Simulation summary

MVS run on tetragonal YPd4Ga8 (I4/mmm), Sn_Ga center (14-fold site), 12.5% Sn finished: density of states within about 0.4 eV of the Fermi energy = 0.305 states/eV per atom
optB86b-vdW run on InAl7As8 (Pmm2), Pb substituting for In, 1 in 4 (remark: doubtful: it includes the strain energy of another functional's geometry) finished: substitution energy E_sub = 1.5 eV
DFT-HSE06 run on In2Ga4As5Sb (C2), neutral As interstitial, 24-atom cell finished: calculated widest DOS gap near the Fermi level EF = 0.244 eV, calculated HOMO-LUMO energy gap ΔEHL = 0.000 eV
MACE-MPA-0 (machine-learned potential) run on monoclinic MgCd3Zn2Te5Se (Cm) finished: average volume per atom = 33 A^3/atom
HSE03 run on tetragonal RuIr3 (I4/mmm), Co_Ir center (site 2 of 2), 1 in 24 finished: density of states within about 0.4 eV of the Fermi energy = 0.687 states/eV per atom, electron spin polarization in an energy window around EF = -1.68 %, net μ_spin per cell = 2.7 μB, largest atomic spin magnetic moment = 2.343 μB
DFT-r2SCAN run on In5GaP5As (Pmm2) finished: unit-cell parameter a = 4.141 angstrom, b = 4.142 angstrom, c-axis lattice parameter = 17.63 angstrom
PET-OMat-S+D3(BJ) (machine-learned potential) run on monoclinic SiTe2 (C2/c) finished: K0 = 21 GPa
DFT-HSE06 run on (10-11) A-type La2O3 surface, 8.9 Å film finished: mean distance to the closest neighbouring atom = 2.281 angstrom, film thickness t from the outermost nuclear positions = 7.839 angstrom, minimum nearest-neighbour distance = 2.166 angstrom
DFT-PBEsol run on tetragonal Ru2IrCuAl4 (P4/mmm), neutral Ir_Ru center (site 1 of 2), 32-atom cell finished: density of states within about 0.4 eV of the Fermi energy = 0.292 states/eV per atom
DFT-r2SCAN run on (001) monoclinic Ru2O5 surface (C2/m), 9.7 Å film finished: E_surf = 0.8 J/m2
DFT-PBEsol run on V-phase Sc2AlSi2 finished: K0 = 108 GPa
DFT-r2SCAN run on orthorhombic V3SiC (Cmcm) finished: formation energy per atom = -0.7 eV per atom
DFT-r2SCAN run on tetragonal MgTl2SiTe4 (I-42m) finished: effective mass of electrons = 0.42 m₀
DFT-HSE06 run on trigonal RuRhCoAl (P3m1) finished: net magnetization = 0.8 μB per atom
DFT-r2SCAN run on (11-20) hexagonal ZrPtGe surface (P6_3mc), 4.3 Å film finished: E_surf = 1.7 J/m2
DFT-r2SCAN run on (010) monoclinic Mg3Zn3S5Se surface (Cm), 5.9 Å film finished: ionization potential (IP) = 6.2 eV